CaGe2B2O8 [P-1] / HSE / calculated direct band gap: 5.85 eV
Bi₃O₁₄Ru₄Y [No. 166] / r²SCAN / elongation of the Wulff shape: 1.12 / ECS flatness: 1 / fraction of the Wulff shape covered by the predominant {hkl} family: 49 % / weighted surface energy of the Wulff shape: 1.06 J/m^2 / formation energy of a 5 nm nanoparticle: -1.427 eV atom⁻¹ / particle sphericity from the Wulff construction: 0.94
magnesium manganite (MgMn₂O₄) [No. 141] / r²SCAN / elongation of the Wulff shape: 1 / ECS flatness: 1.44 / weighted surface energy of the Wulff shape: 1.26 J/m^2 / formation energy of a 5 nm nanoparticle: -2.242 eV atom⁻¹ / {001} Wulff area fraction: 32.1 %
Mn₂Pd₃ [No. 139] / r²SCAN / atomic volume: 14.8 Å³/atom